Calculated properties

Formula, Symmetry, Functional, Remark, Result
HgZnS2, Pmc21, DFT-PBEsol, without LO-TO splitting, highest phonon wavenumber at q = 0 (without LO–TO splitting) 325 cm^-1
BaCaZn, P4/nmm, DFT-PBEsol, -, DOS near E_F (about ±0.4 eV) 0.926 states/eV per atom